Simulation summary

- HfNbBN (space group R3m): HSE06 average DOS within approximately ±0.2 eV of the Fermi level 0.299 states/eV per atom, average Fermi velocity 6.815 10⁵ m/s
- K2YBiS4 (space group P2/m): DD-PBE0 calculated energy gap 3.16 eV
- Ca2Cu4SeS3 (space group Cm): HSE06 calculated energy gap 2.18 eV
- ilmenite nickel(II) titanate (space group R-3), uniaxially strained by -1.5% along [0001]: PBEsol+U (remark: not the ground state) maximum local spin moment 1.785 μ_B; vs lab value: unstrained NiTiO3 (ilmenite, R-3): ordered moment 2.25 μB (for Ni)
- Hf3Sb (space group Pm-3m): rSCAN enthalpy of formation -0.29 eV per atom
- TiCoNi (space group Imma): EAM (force field) highest zone-center phonon frequency of the computed cell 408.8 cm^-1
- In2B3N2Sb3 (space group Imm2): PBEsol enthalpy of formation 0.46 eV per atom
- Pd2AuCu3 (space group P4/mmm): optPBE-vdW volume 14.3 A^3/atom